First-principles data

* interstitial B at the Σ5 (310)[001] symmetric tilt grain boundary in bcc Mo, 0.31 nm² of GB area per B atom, stretched perpendicular to the GB plane at 0 K, in-plane lattice parameters fixed, bicrystal of 52 sites, 5.2 Å minimum width, GBs 13 Å apart, strain measured from the undoped bicrystal length, tension taken as positive: DFT-r2SCAN (remark: not fully relaxed) σ$_{nn}$(ε = 15.75%) 21.7 GPa, σ$_{nn}$(ε = 16.5%) 22.0 GPa, σ$_{nn}$(ε = 18%) 21.6 GPa